Computed values

r²SCAN predicts that the (101) surface of Ta3Re2B2 (space group Cmmm) has a γ_surf of 3.38 J/m².